DFT results

SnSi7 (space group P3m1), +1.2% biaxial strain in the (0001) plane; r2SCAN meta-GGA; strain normal to the (0001) plane: -0.357 %
Bi2CaO6 (space group P-31m), +0.5% biaxial strain in the (0001) plane; HSE06 hybrid DFT; strain normal to the (0001) plane: -0.539 %
SrCa2As2 (space group P-3m1), +1.2% biaxial strain in the (0001) plane; r2SCAN meta-GGA; strain normal to the (0001) plane: -1.345 %
Pd2Pt (space group P-3m1), +2% biaxial strain in the (0001) plane; r2SCAN meta-GGA; strain normal to the (0001) plane: -2.045 %
CuNiSr2Sb2 (space group P-6m2), -1.2% biaxial strain in the (0001) plane; r2SCAN meta-GGA; strain normal to the (0001) plane: 0.830 %
Cd4SSeTe2 (space group R3m), +0.5% biaxial strain in the (0001) plane; HSE06 hybrid DFT; strain normal to the (0001) plane: -0.393 %
MgBaOPo (space group P6_3mc), +1% biaxial strain in the (0001) plane; HSE06 hybrid DFT; strain normal to the (0001) plane: -0.681 %
B4 MgSe, +2% biaxial strain in the (0001) plane; r2SCAN meta-GGA; strain normal to the (0001) plane: -1.870 %
SnSiGe2 (space group R3m), -3% biaxial strain in the (0001) plane; DFT (PBEsol); strain normal to the (0001) plane: 1.569 %
AlGa3PAs3 (space group P3m1), +2% biaxial strain in the (0001) plane; HSE06 hybrid DFT; strain normal to the (0001) plane: -0.727 %
BiTeF (space group P6_3mc), -2% biaxial strain in the (0001) plane; r2SCAN meta-GGA; strain normal to the (0001) plane: 2.514 %
W2Se3Te (space group P3m1), -1.5% biaxial strain in the (0001) plane; r2SCAN+rVV10; strain normal to the (0001) plane: 0.710 %
RhAgRb2H6 (space group P-3m1), -4.5% biaxial strain in the (0001) plane; r2SCAN meta-GGA; strain normal to the (0001) plane: 0.134 %
B2NP (space group R3m), -0.75% biaxial strain in the (0001) plane; r2SCAN meta-GGA; strain normal to the (0001) plane: 0.175 %
GaTiB (space group P-6m2), +1% biaxial strain in the (0001) plane; DFT (PBEsol); strain normal to the (0001) plane: -0.645 %
Al2InNAs2 (space group P3m1), -1.5% biaxial strain in the (0001) plane; r2SCAN meta-GGA; strain normal to the (0001) plane: 0.761 %
LaNi3Cu2 (space group P6/mmm), +2.4% biaxial strain in the (0001) plane; r2SCAN meta-GGA; strain normal to the (0001) plane: -1.617 %
Se4O9 (space group R-3), -3% biaxial strain in the (0001) plane; r2SCAN+D3(BJ); strain normal to the (0001) plane: 1.454 %
Al4P3As (space group R3m), -1.5% biaxial strain in the (0001) plane; r2SCAN meta-GGA; strain normal to the (0001) plane: 0.769 %
SnPb4Se2Te3 (space group R3m), -3% biaxial strain in the (0001) plane; r2SCAN meta-GGA; strain normal to the (0001) plane: 3.100 %
Ge2Si (space group P-3m1), +0.75% biaxial strain in the (0001) plane; r2SCAN meta-GGA; strain normal to the (0001) plane: -0.266 %
HgCdS2 (space group P3m1), +2.4% biaxial strain in the (0001) plane; DFT (PBEsol); strain normal to the (0001) plane: -2.234 %
SrTiF6 (space group R-3m), -1.5% biaxial strain in the (0001) plane; r2SCAN meta-GGA; strain normal to the (0001) plane: 0.824 %
AuScO2 (space group R-3m), +1% biaxial strain in the (0001) plane; r2SCAN meta-GGA; strain normal to the (0001) plane: -0.580 %
Ga2In2STe3 (space group P3m1), +3% biaxial strain in the (0001) plane; r2SCAN+D3(BJ); strain normal to the (0001) plane: -2.002 %
ZnS (space group R3m), +3% biaxial strain in the (0001) plane; HSE06 hybrid DFT; strain normal to the (0001) plane: -1.750 %
Hg3Mg2Se3Te2 (space group R3m), +1.5% biaxial strain in the (0001) plane; r2SCAN meta-GGA; strain normal to the (0001) plane: -1.250 %
Rh3BaB2 (space group P6/mmm), -1% biaxial strain in the (0001) plane; r2SCAN meta-GGA; strain normal to the (0001) plane: 0.546 %
GeS2 (space group P3121), -1.5% biaxial strain in the (0001) plane; HSE06 hybrid DFT; strain normal to the (0001) plane: 0.424 %
Cd3Mg2S3Se2 (space group R3m), -3% biaxial strain in the (0001) plane; HSE06 hybrid DFT; strain normal to the (0001) plane: 2.429 %
MoZnN2 (space group P6_3/mmc), +1% biaxial strain in the (0001) plane; r2SCAN meta-GGA; strain normal to the (0001) plane: -0.498 %
CaAl2C2 (space group P-3m1), -3.6% biaxial strain in the (0001) plane; r2SCAN meta-GGA; strain normal to the (0001) plane: 1.367 %